Compound & Case & Theory & Remark & Bader partial charge on the reacting Si atom in the transition-state structure [e] & Bader partial charge on the reacting O atom in the transition-state structure [e] & Bader partial charge on the reacting W atom in the transition-state structure [e] & Bader partial charge on the reacting F atom in the transition-state structure [e] \\
\hline
methylated a-SiO₂ slab modeling SiOCH, bearing 2.8 Si-CH₃ groups and 1.4 OH groups per nm² & reaction WF6 → WF5* + F* (opening one of the surface's Si-O bonds), cell footprint 1.45 nm² & r²SCAN+rVV10 & one patch of a glass that a learned potential made; the slab may have a lower form & 3.36 & -1.34 & 3.43 & -0.86 \\